| crystal | space group | case | method | remark | result |
|---|---|---|---|---|---|
| CuNi2VS4 | #111 | - | r²SCAN | - | net magnetic moment μ 0.2 μ_B/atom |
| LaNiPtSn2 | #129 | - | LDA | - | calculated bandgap energy 0.0 eV |
| CrRh2Te4 | C2/m | - | GGA-PBEsol | - | formation energy per atom -0.3 eV per atom |
| ordered In0.6Al0.4Sb0.6As0.4 | #8 | - | r²SCAN | - | calculated bandgap energy 0.5 eV |
| BaFe2As4O14 | #15 | at the lattice parameters of BaFe2P4O14 | PBEsol+DMFT | - | largest persistent d-electron local moment in the paramagnet 4.713 μB; maximum instantaneous local moment of a d shell 4.740 μB |
| HfFe4Al8 | #139 | pressure: 5 GPa | LDA | - | mean density of states in a window of roughly ±0.4 eV centred on EF 0.565 states/eV per atom; spin polarization near EF -6.41 %; maximum site-projected spin moment 1.068 μB; magneto-crystalline anisotropy energy per atom (positive values indicate an easy axis) -0.128 meV atom⁻¹; Ku -1.591 MJ/m³; mL (most magnetic element) 0.026 μB |
| ordered Mg0.5Zn0.5Se | #123 | - | SevenNet-0 (machine-learned potential) | - | formation energy per atom -0.8 eV per atom |
| rock-salt YN | - | +0.8% (110) biaxial strain | r²SCAN | - | softest optical mode frequency at q = 0 (negative if unstable) 176.7 1/cm |
| Ca2HgO2Cl2 | #12 | - | MACE-MPA-0+D3(BJ) (machine-learned potential) | without LO-TO splitting | ω_max(Γ) 598 1/cm |
| C6N4 | #215 | - | r²SCAN+D3(BJ) | - | formation energy per atom 0.3 eV per atom |
| MgZrTe2 | P63/mmc | at 2 GPa | HSE06 | - | cell parameter a 3.996 Å; lattice constant c 14.03 Å; mass density 6.348 g/cm^3; ⟨dNN⟩ 2.887 Å; d_min(Zr–first shell) 2.920 Å; maximum first-shell bond length around zirconium 2.920 Å |
| WAlS4 | C2/m | - | r²SCAN | - | median of the optical transition energies 2.302 eV |
| ordered Hf0.2Zr0.4Ti0.4O2 | #160 | - | GGA-PBEsol | - | cell volume per atom 10 Å3/atom |
| Y3PbB | #221 | - | r²SCAN | - | cell volume per atom 26 Å3/atom |
| Rh3In4 | #166 | - | PET-OMat-S (machine-learned potential) | - | softest optical mode frequency at q = 0 (negative if unstable) 76.64 1/cm |
| Sc2TiSbO6 | #146 | - | MACE-MPA-0 (machine-learned potential) | - | formation energy per atom -2.9 eV per atom |
| ordered GeS0.25Se0.75 | #123 | - | PET-OMAD-S (machine-learned potential) | - | bulk modulus K 64 GPa |
| Ca2PdAu3In2 | #156 | - | r²SCAN | - | mean density of states in a window of roughly ±0.2 eV centred on EF 0.454 states/eV per atom |
| Cs2LiYI6 | #225 | - | r²SCAN | - | effective mass of electrons 1.00 m0 |
| RbPrSe2 | R-3m | - | mBEEF | - | net magnetic moment μ 0.5 μ_B/atom |
| CaNi2AlSi | #119 | - | GGA-PBEsol | - | formation energy per atom -0.5 eV per atom |
| MoCrSb4 | #8 | -1.2% (001) biaxial strain | HISS | - | calculated bandgap energy 0.0 eV |
| Ti5Ir | #12 | - | r²SCAN | - | cell volume per atom 16 Å3/atom |
| ZrTaGaC | #156 | - | TM | - | mean density of states in a window of roughly ±0.4 eV centred on EF 0.329 states/eV per atom |